Computed values

orthorhombic BiMgSr2P (space group Cmc21)
functional: r²SCAN and r²SCAN+rVV10
highest infrared-active longitudinal optical mode frequency: 298 cm-1